Task: estimate the DFT-r2SCAN result for dilute Ta replacing Mo in orthorhombic Mo2C (remark: with a chemical potential of -0.08 eV for the replaced atom).
Answer: impurity solution energy relative to its pure element -0.97 eV

Task: estimate the DFT-r2SCAN result for an isolated Te impurity in α-MoSi2 [I4/mmm, #139] (remark: it replaces Si; with a chemical potential of -0.55 eV for the replaced atom).
Answer: impurity solution energy relative to its pure element 2.74 eV

Task: estimate the DFT-r2SCAN result for dilute F replacing C in rock-salt TaC (remark: with a chemical potential of -0.36 eV for the replaced atom).
Answer: impurity solution energy relative to its pure element -1.95 eV

Q: What does DFT-r2SCAN give for an isolated P impurity in Ti3W [Fm-3m, #225] (remark: it replaces W; with a chemical potential of -0.11 eV for the replaced atom)?
A: The impurity solution energy relative to its pure element is -2.61 eV.

Task: estimate the DFT-r2SCAN result for an isolated Nb impurity in L12-ordered CoPt3 (remark: it replaces Co; with a chemical potential of -0.44 eV for the replaced atom).
Answer: impurity solution energy relative to its pure element -2.86 eV

Task: estimate the DFT-r2SCAN result for a dilute Y solute in WFe2P12 [Pbcn] (remark: it replaces W; with a chemical potential of -1.56 eV for the replaced atom).
Answer: impurity solution energy relative to its pure element -1.26 eV

Q: What does DFT-r2SCAN give for an isolated Zn impurity in V2C [P-3m1, #164] (remark: it replaces V; with a chemical potential of -0.28 eV for the replaced atom)?
A: The impurity solution energy relative to its pure element is 2.22 eV.

Q: What does r2SCAN+rVV10 give for an isolated Si impurity in antiperovskite Ba3SnO [Pm-3m, #221] (remark: it replaces Sn; with a chemical potential of -2.71 eV for the replaced atom)?
A: The impurity solution energy relative to its pure element is -1.37 eV.

Q: What does DFT-r2SCAN give for an isolated Ni impurity in YSi2 [P6/mmm, #191] (remark: it replaces Si; with a chemical potential of 0.0 eV for the replaced atom)?
A: The impurity solution energy relative to its pure element is -2.34 eV.

Task: estimate the DFT-r2SCAN result for a dilute Ag solute in orthorhombic NiGe [Pnma] (remark: it replaces Ge; with a chemical potential of -0.23 eV for the replaced atom).
Answer: impurity solution energy relative to its pure element 1.09 eV

Task: estimate the r2SCAN+rVV10 result for an isolated S impurity in α-SnO [P4/nmm, #129] (remark: it replaces O; with a chemical potential of -2.93 eV for the replaced atom).
Answer: impurity solution energy relative to its pure element 0.62 eV

Q: What does DFT-r2SCAN give for a dilute Mn solute in Pt5InP [P4/mmm] (remark: it replaces In; with a chemical potential of -2.02 eV for the replaced atom)?
A: The impurity solution energy relative to its pure element is -2.32 eV.

Q: What does DFT-r2SCAN give for an isolated Cu impurity in ErCd3 [Cmcm, #63] (remark: it replaces Cd; with a chemical potential of -0.17 eV for the replaced atom)?
A: The impurity solution energy relative to its pure element is 0.40 eV.

Task: estimate the DFT-r2SCAN result for an isolated Ge impurity in Sc2RuAl3 [P63/mmc, #194] (remark: it replaces Al; with a chemical potential of -0.85 eV for the replaced atom).
Answer: impurity solution energy relative to its pure element -1.02 eV

Q: What does DFT-r2SCAN give for a dilute Mn solute in MgPd5P [P4/mmm] (remark: it replaces Mg; with a chemical potential of -2.03 eV for the replaced atom)?
A: The impurity solution energy relative to its pure element is -1.45 eV.

Task: estimate the DFT-r2SCAN result for an isolated Si impurity in Cu9In4 [P-43m, #215] (remark: it replaces In; with a chemical potential of -0.12 eV for the replaced atom).
Answer: impurity solution energy relative to its pure element -0.22 eV